Computed values

## LaY3Ag4O4 [I4mm]
SevenNet-l3i5 (machine-learned potential) results
energy of formation: -1.92 eV per atom

## Hf<sub>2</sub>GaC [R3m], substitutional Sn impurity at the Ga site (SnGa), on 1 of 7 sublattice sites
HSE06 results
remark: doubtful
substitution energy: -0.17 eV

## HfZrSnS<sub>6</sub> [R3]
rVV10 results
remark: without LO-TO splitting
top optical phonon: 316 cm⁻¹

## Sc<sub>2</sub>SnO<sub>2</sub> (100) [I4/mmm], 3.6 Å thin film
PBEsol results
mean distance to the nearest neighbour: 2.205 Å
distance between the film's outermost nuclei: 2.737 Å
shortest distance between two atoms: 1.981 Å

## Sr5Mg4Zn [P4/mmm], (101) surface, 4.0 Å film
HSE06 results
density of states within about 0.2 eV of the Fermi level: 0.999 states/eV per atom

## Ca<sub>2</sub>Al<sub>3</sub> [Fdd2]
PET-MAD-S 1.6 (machine-learned potential) results
energy of formation: -0.28 eV per atom

## Pb3Ti2SnO9 [Pmm2]
r²SCAN results
calculated widest gap near the Fermi level: 2.512 eV
calculated gap between filled and empty levels: 2.512 eV

## ordered Ga<sub>0.125</sub>Al<sub>0.875</sub>P [P3m1], neutral interstitial Li atom (Li<sub>i</sub>), relative to the pure elements, supercell of 48 atoms
SCAN+rVV10 results
remark: doubtful: it includes the strain energy of another functional's geometry
defect formation energy: 0.61 eV